KAgO2 [Pmmm], (001) in-plane biaxial strain of -2% by PBEsol+D3 => computed direct band gap 1.323 eV